{"compound": "C₆H₅O₂N", "space_group": "P1̄, no. 2", "method": "r2SCAN+rVV10", "hole mass (at 4° from [111]) [m_e]": 1.9, "hole mass (at 16° from [1−10]) [m_e]": 6.8, "hole mass (at 5° from [11−1]) [m_e]": 29}